When an O vacancy with added NH near the interface of SiO2 on Si0.5Ge0.5(001) strained to Si (0.3 Å from interface 1 on the Si0.5Ge0.5 side) is calculated with HISS (remark: one site in one model; one charge is only metastable; the passivant doesn't stay bonded at the defect; its rebonding leaves an atom further out short of a bond; the same calculation in HSE06 missed its lab check), the energy of the 0/-1 transition level relative to the valence-band edge of Si0.5Ge0.5 is 3.76 eV and the energy of the 0/-2 transition level relative to the valence-band edge of Si0.5Ge0.5 is 2.35 eV.